Q: What does DFT-r2SCAN give for an O atom (bonded to 3 In and 1 Ga; 2.86 Å from the defect) at an O vacancy holding one H (charge -1; as H on metal; the missing O was bonded to 3 In and 1 Ga; nearest metals In at 1.6 Å, In at 1.7 Å, In at 2.5 Å, In at 3.3 Å and In at 3.4 Å) in amorphous In-Ga-Zn oxide (In:Ga:Zn = 4:1:1) (remark: not checked against measurements; a learned potential made the glass; it may ionize in a larger cell; metals trap two of the electrons, and in HSE06 such forms are almost never as stable as charge +1; without the cell's charged background, about 0.2 eV higher per unit of positive charge; with the core hole its sign may differ)?
A: The initial-state chemical shift of the O 1s binding energy from its mean in the defect-free film is -0.25 eV and the change in the atom's initial-state O 1s binding energy on introducing the defect is -0.23 eV.

Q: What does PBEsol ΔSCF on r2SCAN geometries give for an interstitial Ru atom in sapphire (alumina) (charge -2, atom: Al with 4 O at 1.78 to 2.32 Å and 1 Ru at 2.18 Å, 2.2 Å from the defect) (remark: such values missed their lab check, which had only other elements)?
A: The binding-energy shift of the Al 2p photoemission peak from its position in the defect-free material is -2.31 eV.

Task: estimate the DFT-HSE06 result for an N dangling bond (backed by two Si and one Ga) near the interface of Si3N4 on the polar faces of GaN (1.1 Å into the amorphous Si3N4 from interface 1, the Ga face, (0001), of GaN against Si3N4, total charge +1, reaction: N-H + H on an anion → bare N + H2) (remark: one path at one site in one model; not checked against measurements).
Answer: ΔE of the initial state vs. lone neutral DB, free H$_{2}$ and one hole at E$_{VBM}$(GaN) -3.51 eV

Q: What does ωB97M-V//ωB97X-D3(BJ) give for the gas-phase reaction Si(CH3)3(N(CH3)2) + SiH(NH2)3 → SiH(CH3)3 + Si(NH2)3(N(CH3)2) (second reactant: a molecular model of a hydride on nitride; surface modeled: silicon nitride)?
A: The transmission coefficient κ (Eckart tunneling, highest TS, 100 °C) is 1, the transmission coefficient κ (Eckart tunneling, highest TS, 200 °C) is 1, the transmission coefficient κ (Eckart tunneling, highest TS, 300 °C) is 1 and the transmission coefficient κ (Eckart tunneling, highest TS, 400 °C) is 1.

Q: What does r2SCAN+rVV10 give for single Ag atom on Se-deficient freestanding monolayer InSe, one Se atom removed from the top surface (remark: this method missed its lab check)?
A: The depth of the deepest binding site below the free-atom energy (positive if bound) is 2.10 eV, the energy at the penetration transition state, referenced to the free atom is -0.77 eV, the energy at the most stable site relative to bulk Ag is 1.06 eV, the energy change on moving one Ag atom from the bulk to the transition state for crossing the sheet is 2.39 eV, the energy at the global minimum site vs. adatom on the pristine sheet is -1.23 eV and the energy relative to an adatom on the pristine sheet at the transition state for passing through is 0.09 eV.

Q: What does transition-state theory on r2SCAN+rVV10 give for the reaction Hf(NMe2)4 → C8H23HfN4* + H* (by C-H scission, on the surface's metal atoms; Hf(NMe2)4 = tetrakis(dimethylamido)hafnium) on 0.25 ML O(hcp)/Ru(0001) in the (2×2) phase (supercell area 1.01 nm², p$_{gas}$ = 10 Pa) (remark: this method missed its lab check on sticking probabilities; assumes that the H is carried off; crowded by its periodic images; with estimated vibrations)?
A: The common logarithm of the net per-site reaction rate in s⁻¹ at 150 °C, competition from other reactions ignored is 4.1, the common logarithm of the net per-site reaction rate in s⁻¹ at 250 °C, competition from other reactions ignored is 4.1, the common logarithm of the net per-site reaction rate in s⁻¹ at 350 °C, competition from other reactions ignored is 4.0 and the common logarithm of the net per-site reaction rate in s⁻¹ at 450 °C, competition from other reactions ignored is 4.0.

Task: estimate the DFT-r2SCAN result for Ca-doped monoclinic HfO$_{2}$ (P21/c) with Ca on 3.12% of cation sites and charge-compensating vacancies on 1.56% of O sites (ε$_{xx}$ = ε$_{yy}$ = 0% referred to the polar phase's (111) plane, this phase's own lowest-energy orientation, one SQS realization, Hf$_{31}$CaO$_{63}$) (remark: not checked against measurements; the monoclinic phase is strongly distorted).
Answer: ε$_{r}$^S (static, mean) 25.6, ε$_{r}$,⊥ (static, clamped), long axis ~55° and twofold axis ~55° to the film's normal, normal within its acute angle 20.3, ε$_{∞}$ (mean) 4.47, smallest principal value of ε$_{r}$^S (static) 15.5, intermediate principal low-frequency dielectric constant at constant strain, ionic plus electronic 22.6 and maximum principal static dielectric constant, strain-clamped 38.8

Task: estimate the HSE06 on r2SCAN geometries result for a Ga atom (neighbours O at 1.86, 1.92, 1.95, 2.01 and 2.10 Å; nearest metal Ga at 3.01 Å; 4.83 Å from the defect) at an O vacancy holding one H (charge 0; as H on metal; the missing O was bonded to 1 In, 1 Ga and 2 Zn; nearest metals Zn at 1.7 Å, In at 2.1 Å, Ga at 2.3 Å, Zn at 2.4 Å and In at 3.4 Å) in non-crystalline InGaZnO$_{4}$ formed by cooling at 270 kelvin per picosecond (remark: not checked against measurements; a learned potential made the glass; it may ionize in a larger cell; this method's Ga and In couplings were 30 to 70% too small in two measured radicals; the isotropic part lacks core polarization; this form is never the stable one in HSE06).
Answer: ⁶⁹Ga isotropic hyperfine coupling constant 79.7 MHz, gallium-69 principal hyperfine value of least magnitude 77.9 MHz, ⁶⁹Ga hyperfine principal value (intermediate in magnitude) 78.2 MHz and largest-magnitude principal value of the ⁶⁹Ga hyperfine tensor 83.2 MHz

Task: estimate the r2SCAN-D4//PBE0-D3(BJ) result for the gas-phase reaction Mg(SiMe3)2 → Mg(SiMe3) + SiMe3 (remark: not checked against measurements).
Answer: bond dissociation enthalpy (BDE) at 298 K 198.3 kJ mol⁻¹

Task: estimate the harmonic transition-state theory on RPBE//rev-vdW-DF2 result for the reaction Al(CH3CH(CH2)CH3)F2* → Al(CH3CH(CH2)CH3)F* + F* on Al-terminated RuAl(100).
Answer: log10 of the forward rate constant in s⁻¹ at 200 °C 3.0, log10 of the forward rate constant in s⁻¹ at 300 °C 4.8, log10 of the forward rate constant in s⁻¹ at 400 °C 6.0, base-10 logarithm of the per-site reverse rate constant in s⁻¹ at 300 °C and unit coverages 9.7 and log10 of the reactive sticking coefficient at 300 °C -0.3

Task: estimate the ωB97M-V//ωB97X-D3(BJ) result for the gas-phase dissociative electron attachment e⁻ + ZnCl2(NH3) → ZnCl2⁻ + NH3 (remark: not checked against measurements).
Answer: thermochemical threshold E$_{th}$(0 K) -0.25 eV

Q: What does ωB97X-D3(BJ) give for gaseous SO2F⁺ (singlet, cation of: fluorodioxosulfur)?
A: The S–O distance (center to ligand) is 1.391 Å, the S-F internuclear distance is 1.492 Å, the F–S–O angle is 113 deg and the bond angle ∠(O–S–O) is 135 deg.

Q: What does PBE0-D3(BJ)//ωB97X-D3(BJ) give for the gas-phase dissociative ionization e⁻ + SnMe2(CF3) → SnMe(CF3) + CH3⁺ + 2 e⁻ (remark: not checked against measurements)?
A: The thermochemical threshold E$_{th}$(0 K) is 11.63 eV.

Q: What does transition-state theory on rev-vdW-DF2//r2SCAN+rVV10 give for the ligand transfer F* + GaCl3 → Cl* + GaFCl2, which hands Cl to a top Zr atom (originally bonded to 5 F and 3 O) on fluorinated monoclinic ZrO2(-111), with 18.0 F per nm² (1.33 nm² cell) (remark: r2SCAN+rVV10 missed its lab check on barriers; a higher saddle may lie on the way; a lower path may exist; other bonds change too; the barrier may be largely the molecule's release from another site; the products lie above the transition state; the starting site has a lower form; the surface is metastable, as it has a lower form)?
A: The log10 of the rate in s⁻¹ at which a free site reacts over the barrier with the gas at 1 Torr, 150 °C is -0.8, the log10 of the rate in s⁻¹ at which a free site reacts over the barrier with the gas at 1 Torr, 250 °C is -0.5, the log10 of the rate in s⁻¹ at which a free site reacts over the barrier with the gas at 1 Torr, 350 °C is -0.3, the log10 k$_{ads}$→TS (s⁻¹) at 150 °C, adsorbed state as reactant is 3.8, the log10 k$_{ads}$→TS (s⁻¹) at 250 °C, adsorbed state as reactant is 5.5 and the log10 k$_{ads}$→TS (s⁻¹) at 350 °C, adsorbed state as reactant is 6.6.

Task: estimate the HSE06 ΔSCF on r2SCAN+rVV10 geometries result for a surface Hf atom (bonded to 6 O, and to Cl of the adsorbate; 1.1 Å below the adsorbate-free surface's top heavy atom) beside reacted SiMe3Cl (split into C3H9Si (on O) and Cl (on Hf)) on hydroxylated monoclinic HfO$_{2}$(001) surface (7.6 bridging OH/nm²) (surface coverage 0.95 nm⁻²) (remark: its lab check passed, but had no case like this; its calibration, in a metal, may not carry over; other products may be lower; less sure for a transition metal in a compound).
Answer: Hf 4f7/2 XPS peak position on a binding-energy scale zeroed at the adsorbate-free surface's vacuum level and calibrated with one measured line 21.28 eV

Task: estimate the r2SCAN+rVV10 result for zincblende GaN with 41.7% Er cation substitution (unstressed, disorder represented by a single Ga$_{28}$Er$_{20}$N$_{48}$ quasirandom cell).
Answer: crystal volume per cation-sublattice site 27.28 Å^3

Task: estimate the ωB97X-D3(BJ) result for gaseous Mo(PhEt)(CO) (name: carbonyl(ethylbenzene)molybdenum).
Answer: ZPE 4.560 eV

Q: What does ωB97M-V//ωB97X-D3(BJ) give for the gas-phase addition MoO2F2 + SiH4 → Mo(SiH3O)(OH)F2 (remark: not checked against measurements)?
A: The enthalpy of activation at 298 K (singlet pathway, from separated reactants) is 172.5 kJ mol⁻¹.

Task: estimate the (RPA+rSE)@PBEsol//r2SCAN+rVV10 result for the reaction N(surface) + 3 HCl(g) → 3 Cl(surface) + NH3(g) on initially clean β-Si$_{3}$N$_{4}$(10-10) with 3.0 N/nm² replaced by Cl (3 Cl per N) (1.32 nm² slab cell) (remark: not checked against measurements; a rebuilt layer, which a real surface needn't reach; this coverage is unstable against its neighbours, or a lower structure was missed).
Answer: cumulative average reaction energy up to this coverage, starting from zero -3.70 eV

Q: What does DFT-PBEsol give for layer-ordered wurtzite GaN with Sc on 25% of cation sites, all in every second (0001) cation layer (Ga$_{36}$Sc$_{12}$N$_{48}$ periodic cell, no epitaxial constraint, relaxed lattice) (remark: the same calculation in r2SCAN+rVV10 missed its lab check)?
A: The ε$_{∞}$,⊥ is 6.25 and the high-frequency relative permittivity ε$_{∞}$ along c is 6.29.

Task: estimate the CCSD(T)//PBE0-D3(BJ) result for the gas-phase reaction In(NEtMe)3 + NH3 → In(NH2)(NEtMe)2 + HNEtMe (remark: not checked against measurements).
Answer: enthalpy of reaction at 298 K -0.8 kJ mol⁻¹

Task: estimate the DFT-PBEsol result for the solute Cu on the (111) surface of Pt [Fm-3m] (unreconstructed, with the B step (close-packed, with a triangular microfacet), on the vicinal (332) surface with terraces 12.8 Å wide, one Cu per 8.3 Å of step, with Cu as an adatom on the terrace, in an fcc hollow) (remark: converged only to about 0.04 eV).
Answer: WF shift vs. the pristine surface -0.52 eV

Task: estimate the DFT-HSE06 result for B on C's site next to interstitial F in 4H-SiC [P63mc] (4H polytype, charge +1, spin 1/2, on the quasi-cubic site of C, about Cs symmetry, nucleus: C with 4 Si at 1.87 to 1.92 Å, 3.15 Å from the atom with the most spin, mean of 2 alike).
Answer: ¹³C isotropic hyperfine parameter a$_{iso}$ 3.00 MHz, ¹³C anisotropic hyperfine parameter b (A∥ = a + 2b) 3.72 MHz, net spin within the atom's Voronoi cell 0.030 electrons, atomic s spin population ρ$_{s}$ (PAW sphere) 0.001 electrons and p contribution to the site's PAW-sphere spin magnetisation 0.018 electrons

Q: What does DFT (LDA) give for Ga-doped wurtzite Al$_{0.67}$Sc$_{0.33}$N with Ga on 8.33% of cation sites ((0001) epitaxial film, -2% biaxial strain, alloy modeled by one Al$_{28}$Sc$_{16}$Ga$_{4}$N$_{48}$ SQS) (remark: not checked against measurements)?
A: The clamped static relative permittivity perpendicular to the c axis is 9.78 and the ε$_{∥}$(0) for E ∥ c at fixed strain is 12.26.

Q: What does PBEsol on r2SCAN geometries give for ruthenium on the molybdenum sublattice at the γ$_{us}$ configuration for (110) slip by 1/2[1-11] in molybdenum [Im-3m] (remark: not checked against measurements)?
A: The segregation energy at the site closest to the fault plane (negative = bound) is -0.526 eV.

Q: What does HSE06//r2SCAN+rVV10 give for the reaction HF(g) → HF(surface, split or whole) on hydroxylated wurtzite ZnO(0001) with 5.6 bridging OH per nm², after adsorbing 5.5 HF per nm² (1.08 nm² slab cell) (remark: not checked against measurements; a rebuilt layer, which a real surface needn't reach; the polar slab has an unscreened field)?
A: The cumulative average reaction energy up to this coverage, starting from zero is -1.45 eV and the avg. reaction energy, initial coverage 3.7 nm⁻², final coverage as stated is -1.32 eV.

Q: What does harmonic transition-state theory on RPBE//rev-vdW-DF2 give for the bond scission of adsorbed SiBr$_{2}$N(CH$_{3}$)$_{2}$ that gives N(CH$_{3}$)$_{2}$* and SiBr$_{2}$* on the Si-terminated (10-12) surface of TaSi$_{2}$?
A: The log10 of the forward rate constant in s⁻¹ at 200 °C is 4.6, the log10 of the forward rate constant in s⁻¹ at 300 °C is 6.2, the log10 of the forward rate constant in s⁻¹ at 400 °C is 7.2 and the base-10 logarithm of the per-site reverse rate constant in s⁻¹ at 300 °C and unit coverages is 8.2.

Task: estimate the r2SCAN-D4//ωB97X-D3(BJ) result for electron-impact ion-pair formation from gas-phase Au(PF$_{3}$) giving Au⁺ + PF$_{3}$⁻ (remark: not checked against measurements).
Answer: thermochemical threshold E$_{th}$(0 K) 10.92 eV

Task: estimate the transition-state theory on HSE06-D3(BJ)//r2SCAN+rVV10 result for the reaction O-H* + RuCpEt(CO)2 → O-Ru(C5H5)(CO)2* + C2H6 (RuCpEt(CO)2 = dicarbonyl(cyclopentadienyl)(ethyl)ruthenium) on amorphous Ta2O5 with 4.7 OH per nm² (1.27 nm² cell, gas at 10 Pa) (remark: r2SCAN+rVV10 missed its lab check on sticking probabilities; one patch of a glass that a learned potential made; the slab has a lower form).
Answer: common logarithm of the net per-site reaction rate in s⁻¹ at 150 °C, competition from other reactions ignored 0.0, common logarithm of the net per-site reaction rate in s⁻¹ at 250 °C, competition from other reactions ignored 0.1, common logarithm of the net per-site reaction rate in s⁻¹ at 350 °C, competition from other reactions ignored -0.2 and common logarithm of the net per-site reaction rate in s⁻¹ at 450 °C, competition from other reactions ignored -0.4

Task: estimate the r2SCAN-D4//ωB97X-D3(BJ) result for the gas-phase ion-pair formation e⁻ + MoCl5(NHtBu) → MoCl4(NHtBu)⁺ + Cl⁻ + e⁻ (remark: not checked against measurements; the neutral has a lower form).
Answer: thermochemical threshold E$_{th}$(0 K) 6.10 eV

Q: What does DFT-HSE06 give for a silicon vacancy (V_Si) in the vicinity of the Si(001)-HfO$_{2}$ interface (Si side of interface 1 (upper Si(001) face adjoining HfO$_{2}$), depth 3.1 Å, site with 4 Si neighbors) (remark: one site in one model)?
A: The net spin polarization N↑ − N↓ in charge state +2 is 0.00 μ_B and the d$_{min}$(Si–Si) across the vacancy, q = +2 is 2.41 Å.

Task: estimate the DFT (LDA) result for a single NbOBr$_{2}$ sheet adopting the NbOI$_{2}$ crystal structure (biaxial strain: -4%, starting geometry for relaxation: polar) (remark: the same calculation in r2SCAN+rVV10 missed its lab check; it has no polar well).
Answer: polar displacement of the metals along the metal-oxygen chain axis 0.000 Å